{"compound": "zinc-blende ZnSe", "space_group": "No. 216", "system": "N on the Se site (N_Se), in the q = -1 charge state", "method": "r2SCAN", "remark": "such values missed their lab check, which had only other elements", "initial-state Zn 2p binding-energy shift from the perfect crystal (mean over 4 atoms 2.0 Å from the defect's centre) [eV]": -0.76, "initial-state Se 3d binding-energy shift from the perfect crystal (mean over 11 atoms 3.9 Å from the defect's centre) [eV]": -0.40}
{"compound": "zinc-blende ZnS", "system": "Al–Al defect pair (Al_Zn–Al_Zn), in the q = 0 charge state", "method": "r2SCAN", "remark": "such values missed their lab check, which had only other elements", "initial-state Zn 2p binding-energy shift from the perfect crystal (mean over 4 atoms 4.3 Å from the defect's centre) [eV]": 0.08}